Calculated properties

When a Zn atom (neighbours O at 1.94, 1.98 and 2.02 Å; nearest metal Ga at 2.84 Å; 2.06 Å from the defect) at an O vacancy holding one H (charge 0; as H on metal; the missing O was bonded to 1 In, 1 Ga and 2 Zn; nearest metals Ga at 1.8 Å, Zn at 2.1 Å, In at 2.4 Å, Zn at 2.5 Å and Ga at 3.5 Å) in amorphous InGaZnO4 generated with a cooling rate of 3 K/ps is calculated with r2SCAN (remark: not checked against measurements; a learned potential made the glass; it may ionize in a larger cell; the isotropic part lacks core polarization; this form is never the stable one in HSE06), the A_iso(⁶⁷Zn) is 213 MHz, the smallest-magnitude ⁶⁷Zn A-tensor principal component is 203 MHz, the principal ⁶⁷Zn hyperfine coupling constant of intermediate magnitude is 205 MHz and the zinc-67 principal hyperfine parameter A of largest magnitude is 232 MHz.